{"compound": "NbRu₆Al₅", "space_group": "#65", "method": "r2SCAN", "elastic constant (C11) [GPa]": 387, "elastic constant (C12) [GPa]": 142, "elastic constant (C13) [GPa]": 156, "elastic constant (C22) [GPa]": 387, "elastic constant (C23) [GPa]": 155, "elastic constant (C33) [GPa]": 378}
{"compound": "Ag₂AuAl", "space_group": "#129", "method": "r2SCAN", "elastic constant (C11) [GPa]": 159, "elastic constant (C12) [GPa]": 80.2, "elastic constant (C13) [GPa]": 109, "elastic constant (C33) [GPa]": 114, "elastic constant (C44) [GPa]": 53.3, "elastic constant (C66) [GPa]": 22.1}